D022 VAl$_3$, Sc-for-Al substitution (site 1 of 2), 1 in 27 by LDA (remark: doubtful: it includes the strain energy of another functional's geometry) → energy of substitution 0.4 eV
Ti$_2$GaN in R3m, (11$\bar{2}$0) surface plane, 8.9 Å film by GGA-PBEsol → near-Fermi-level density of states (DOS, window half-width ≈ 0.2 eV) 0.614 states/eV per atom